First-principles data

A C atom (in C7H12HfNO; bonded to H, 2 C and Hf; one of 5 alike) of the adsorbed product of the step O-Hf(C5H5)(NMe2)2* + H2O → O-Hf(C5H5)(NMe2)(OH)* + HNMe2 (earlier: HfCp(NMe2)3 binds at O-H and loses NMe2 as HNMe2) on hydroxylated (-111) face of monoclinic-phase HfO<sub>2</sub> bearing 2.3 terminal and 2.3 bridging OH groups per square nanometer (surface coverage 0.76 nm⁻²) was studied in r2SCAN on r2SCAN+rVV10 geometries (remark: the product may have lower forms), where its ground-state Bader charge of C equals -0.16 e, its C Bader charge (core-hole state, incl. hole charge) equals -1.28 e, its adsorbate Bader electron gain in the core-hole state (overstates charge transfer) equals 0.19 and its range of initial-state C 1s core-level shifts among like atoms (max − min) equals 0.09 eV.